DFT results

rhombohedral CdGa₄As₄Se (R3m, No. 160), 300 K / r²SCAN / lattice thermal conductivity (a): 14 W/(m K) / lattice thermal conductivity (b): 14 W/(m K) / lattice thermal conductivity (c): 5.9 W/(m K)